With AM05, we obtain for ScTaO4 (I-4m2) (-1.5% uniaxial strain along [100]) an electron effective mass of 0.47 m0.

Calculations on HfSSe (P-3m1) with SCAN (remark: doubtful: it includes the strain energy of another functional's geometry) yield a ΔH_f of -1.62 eV atom⁻¹.

Calculations on Nb3AsP2 (Cm) (Cm order with 42% unlike pairs) with PET-OMAD-S (machine-learned potential) yield a ΔH_f of -0.98 eV atom⁻¹.

With optB88-vdW, we obtain for GaB4As5 (Cm) a directional harmonic mean hole mass ⟨1/m_h*⟩⁻¹ of 0.247 m0.